## Y8C3N in R-3m, rhombohedral, neutral vacancy on the Y sublattice (next to 2 C and 1 N), cell size N_atoms = 24
LDA results
DOS within ~0.4 eV of EF: 0.838 states/eV per atom

## V7W2Mo2 in C2/m, monoclinic
r²SCAN+SOC results
DOS within ~0.4 eV of EF: 1.079 states/eV per atom

## SrRu2O6 in P6_3/mcm, hexagonal
GGA-PBEsol results
Voigt–Reuss–Hill shear modulus: 34.68 GPa
polycrystalline Young's modulus (Hill): 93.36 GPa
elastic constant C11: 206.0 GPa
elastic constant C12: 135.1 GPa
elastic constant C13: 58.66 GPa
elastic constant C33: 100.3 GPa

## Ti2W2AlC3 in P-6m2, hexagonal, Cd substituting for Al (next to 6 Al and 6 W), 12.5% Cd doping
optPBE-vdW results
remark: doubtful: the cells may differ in a second way, such as a distortion that only some of them made, so their differences needn't come from the stated change
DOS within ~0.4 eV of EF: 0.470 states/eV per atom

## hexagonal LaH3O3, neutral Li interstitial, 28-atom cell, μi = μi(pure element)
HSE06 results
E_form: 0.8 eV

## Tl2RuCl2Br4(001) slab in C2/m, monoclinic, 17.5 Å thin film
r²SCAN results
avg. NN distance rNN: 2.621 Å
film thickness measured between the outermost atomic centers: 15.13 Å
shortest interatomic contact: 2.277 Å

## TaWMo2(010) slab in Immm, orthorhombic, 9.0 Å thin film
r²SCAN+SOC results
vacuum work function: 4.7 eV

## PdPtGe in P31m, trigonal, Ga substituting for Ge (next to 6 Pd and 3 Pt), 1/9 substitution
r²SCAN results
DOS within ~0.4 eV of EF: 0.259 states/eV per atom